Simulation summary

vdW-DF-cx gives a 2D sheet of WSSe (two monolayers stacked with a 180° twist, sulfur above selenium) (remark: doubtful) a VBM depth below vacuum of 4.6 eV.
r²SCAN+rVV10 predicts that a sheet of WS2 (two layers, parallel, S over S) has a VBM depth below vacuum of 5.7 eV.
DFT-LDA gives a 2D sheet of MoTe2 (molybdenum(IV) telluride) (parallel-stacked bilayer, Te on top of Te) a VBM depth below vacuum of 5.1 eV.
HSEsol gives a 2D sheet of PtSe2 (platinum(IV) selenide) (2L, θ = 180°, Se aligned over a deeper Se atom) (remark: doubtful) a VBM depth below vacuum of 5.4 eV.
HSE03 gives a 2D sheet of BiSbSeTe2 (parallel bilayer, Te-on-Se stacking) (remark: doubtful) a VBM depth below vacuum of 5.2 eV.
revPBE+D3(BJ)+SOC gives a 2D sheet of Cd2AsI (2L, θ = 0°, I-over-hollow registry) a VBM depth below vacuum of 4.0 eV.
TPSS predicts that a 2D sheet of Bi2Se3 (bismuth triselenide) has a VBM depth below vacuum of 6.0 eV.
r2SCAN meta-GGA predicts that a 2D sheet of GaInSSe (2L, θ = 0°, Se-over-hollow registry) (remark: doubtful) has a VBM depth below vacuum of 6.5 eV.
PBE+D3(BJ) predicts that a sheet of HfS2 has a VBM depth below vacuum of 6.3 eV.
PBEsol+D3(BJ) gives a sheet of InGaSe2 (two layers, parallel, Se over In) (remark: doubtful) a VBM depth below vacuum of 5.6 eV.
revPBE+D3(BJ) gives a 2D sheet of GaSe (gallium(II) selenide) (two monolayers stacked with a 180° twist, selenium above gallium) a VBM depth below vacuum of 5.4 eV.
DFT-LDA gives a 2D sheet of PbSe (lead(II) selenide) (two monolayers stacked with a 180° twist, lead above lead) (remark: doubtful) a VBM depth below vacuum of 6.1 eV.